Calculated properties

At the r2SCAN-D4//ωB97X-D3(BJ) level, W(CH$_3$)$_6$ + N$_2$H$_4$ → W(NH$_2$NH)(CH$_3$)$_5$ + CH$_4$ (gas-phase protonolysis) (remark: the same calculation in ωB97M-V missed its lab check on transition metals' reaction enthalpies) shows a molar reaction enthalpy Δ$_r$H at T = 298 K of -132.7 kJ/mol.